According to r2SCAN, orthorhombic BaCu2SnSeS3 [Ama2] has an enthalpy of formation of -0.94 eV/atom.

According to HSE06, rhombohedral La3BiTe3 [R3c] has a computed direct band gap of 0.84 eV and a computed E_g^SOC of 0.56 eV.

At the r2SCAN level, orthorhombic CsCdP [Cmcm] shows an enthalpy of formation of -0.36 eV/atom.

At the r2SCAN+U+rVV10 level, orthorhombic CoMnO4 [Pmm2] shows a volume of 9.8 A^3/atom.